Calculated properties

Within r2SCAN+rVV10 shifted to the HSE06 gap, Ge8Te7Se (R3m, #160) is found to have a calculated optical absorption onset relative to Eg of 0.30 eV, a direct absorption edge (α = 10 μm⁻¹) of 1.17 eV, a coefficient of direct absorption for 589 nm light of 110 per μm and an ideal solar cell efficiency for a 0.5 μm thick absorber with direct absorption only of 17.3 %.